Formula & Case & Theory & Remark & Zero-point correction to the activation barrier [eV] & ΔE_ZPE of the reaction [eV] \\
\hline
otherwise clean Si(001)-2×1, strained by +1.5% in its plane & reaction PH2* → PH* + H* (decomposition of an adsorbed fragment; the group's H moves to a surface Si atom that is two bonds from its site, and its P atom bonds to a surface Si atom that is bonded to its site) at the two atoms of one dimer (Si-PH2 and Si-H), 2.44 nm² cell & r2SCAN+rVV10 & a bare dimer is flat rather than buckled in some state; on this stretched face a flat dimer may be lower & -0.11 & 0.00 \\